DFT results

r2SCAN+rVV10 predicts that PtH2I6 (C2/c) has an average Bader volume of Pt of 18.6 Å^3, an average Bader volume of H of 8.0 Å^3 and an average Bader volume of I of 44.4 Å^3.

r2SCAN meta-GGA gives ScAgAuIn (F-43m) an average Bader volume of Sc of 11.3 Å^3, an average Bader volume of Ag of 20.7 Å^3, an average Bader volume of Au of 25.2 Å^3 and an average Bader volume of In of 19.0 Å^3.

r2SCAN meta-GGA predicts that Ag$_5$Cl$_5$F$_2$ (C2/m, No. 12) has an average Bader volume of Ag of 18.4 Å^3, an average Bader volume of Cl of 25.6 Å^3 and an average Bader volume of F of 14.1 Å^3.

r2SCAN meta-GGA gives MnBi$_4$S$_7$ (C2/m, No. 12) an average Bader volume of Bi of 22.5 Å^3, an average Bader volume of Mn of 12.3 Å^3 and an average Bader volume of S of 27.9 Å^3.